Simulation summary

Compound  Case  Theory  Remark  Result
OH⁻ attack on SiH(SiH3)2-H (a cluster representing silicon) with Si–H cleavage in water  with 2 extra explicit water molecules and 1 M etchant, via an associative route  ωB97M-V/C-PCM//B3LYP-D4  this method missed its lab check; the change with temperature is unreliable; rough, as its top isn't a saddle  decadic logarithm of the Eyring–Polanyi rate per bond in s⁻¹ at 80 °C with etchant at 1 mol dm⁻³ 5.0
H2O on the hfac-covered Ru(0001) surface (1.3 hfac nm⁻²)  1.59 nm² cell, hfac: hexafluoroacetylacetonate  r²SCAN+rVV10//rev-vdW-DF2  the same calculation in rev-vdW-DF2 missed its lab check on clean surfaces; the clean surface's cell may differ in width  coverage-induced change in adsorption energy from the clean surface (positive if weaker) -0.60 eV
CH3C(C)NC(CH2)NC(CH2)CH2 adsorbed on η2-CuAl(001) terminated by Al and Cu (axes b < c < a)  -  rev-vdW-DF2  -  net QTAIM charge on the adsorbate -3.49 e; adsorption-induced work function shift Δφ for a surface area of 1.48 nm² per adsorbate -0.35 eV; harmonic ν_max of the adsorbate 3117 cm⁻¹
an O vacancy near the interface of amorphous Al2O3 on monolayer MoS2  6.2 Å into the amorphous Al2O3 from interface 1, total charge +1, reaction: H in the O vacancy → the vacancy + H on a nearby anion  HISS  one path at one site in one model; may include a change elsewhere in the stack; not checked against measurements  forward activation energy 3.35 eV; energy of the transition state relative to the final state 0.89 eV; reaction energy 2.46 eV
a-InGaO (In:Ga = 2:1)  O atom (bonded to 2 In and 1 Ga; to 3 In and 1 Ga without the defect; 3.31 Å from the defect) at an O vacancy holding two H (charge +2; as one H on metal and a hydroxyl; the missing O was bonded to 1 In and 2 Ga; nearest metals Ga at 1.8 Å, Ga at 2.0 Å, In at 2.6 Å, In at 3.3 Å and In at 3.3 Å)  HSE06 on r²SCAN geometries  such values missed their lab check; a learned potential made the glass; includes a lasting rearrangement of the glass  oxygen-17 quadrupolar coupling C_Q -3.37 MHz
In-Ga-Zn oxide (amorphous, 5:1:6 metal atomic ratio)  90 O atoms, no defects, quench #5  HSE06 on r²SCAN geometries  such values missed their lab check; a learned potential made the glass  mean abs(C_Q) of O-17 over all sites 3.22 MHz; average magnitude of C_Q(¹⁷O) for the 24 O atoms bonded to 3 metals 4.68 MHz; average magnitude of C_Q(¹⁷O) for the 66 O atoms bonded to 4 metals 2.68 MHz
bare SnO2 rutile (110)  etch step CH2F2(g) → CH2F (on 1 O and 1 Sn) + F (on 1 Sn) (CH2F2 breaking its C-F bond), periodic slab with a lateral area of 1.29 nm²  r²SCAN+rVV10  sensitive to the slab's thickness  fluorine–carbon separation in the transition state for the bond that breaks 1.99 Å; lower bound for the imaginary wavenumber at the transition state 281 cm⁻¹
GaAs  W dopant on a Ga site, charge +1, spin 1, about Td symmetry, nucleus: As with 4 Ga at 2.45 to 2.46 Å, 4.72 Å from the atom with the most spin, mean of 12 alike  PBEsol on HSE06 geometries  -  ⁷⁵As nuclear quadrupole coupling constant -3.12 MHz; atomic spin population (Voronoi partitioning) 0.006 electrons